1. SrZnBiH (P3m1): HSEsol calculated electronic band gap 1.16 eV
2. GePtS3Se (Pm), on the lattice of ZrPtS3Se: hybrid DFT (HSE06) calculated electronic band gap 1.67 eV
3. PtTaGe (P2_1/m, monoclinic): DFT (PBEsol) calculated electronic band gap 0.00 eV
4. CdRbSbCl6 (P312, trigonal), -1.2% biaxial strain parallel to (0001): DFT (PBEsol) calculated electronic band gap 3.45 eV
5. PbSr4Te5 (I4/mmm, tetragonal): hybrid DFT (HSE06) calculated electronic band gap 1.88 eV
6. L10 FeNi (P4/mmm, tetragonal), sheared by +3.38% between the [100] and [001] axes: DFT-LDA calculated electronic band gap 0.00 eV
7. C2N2 (Pbca, orthorhombic), at 2 GPa: HSE06+D3 calculated electronic band gap 5.77 eV
8. HI (Fm-3m), at 1.5 GPa: hybrid DFT (HSE06) calculated electronic band gap 0.00 eV
9. CH3Cl3Sn (Pnma, orthorhombic): r²SCAN+D3(BJ) calculated electronic band gap 4.28 eV
10. FeAgO4 (I-4), +1.6% biaxial strain in the (100) plane: r²SCAN+rVV10 calculated electronic band gap 0.00 eV
11. GaIn7Se4S4 (P3m1, trigonal), +0.75% [0001] uniaxial strain: r²SCAN+D3(BJ) calculated electronic band gap 1.03 eV
12. GeSi10C5 (P3m1, trigonal), at 12 GPa: hybrid DFT (HSE06) calculated electronic band gap 0.00 eV
13. K2NiF4-type NiLa2O4, +1% biaxial strain parallel to (001): DFT (r2SCAN) calculated electronic band gap 0.00 eV [lab value: unstrained NiLa2O4 (K2NiF4 type, I4/mmm): band gap 4.0 eV]
14. C5H5FIN (P2_1/m, monoclinic): HISS+SOC calculated electronic band gap 3.18 eV
15. NbCuO3 (P2_1/c, monoclinic), +0.8% biaxial strain parallel to (100): DFT (r2SCAN) calculated electronic band gap 0.79 eV [lab value: unstrained NbCuO3 (phase not stated): band gap 2.0 eV (approximate)]
16. Co2Ag2CuRh (C2/m): HSEsol calculated electronic band gap 0.00 eV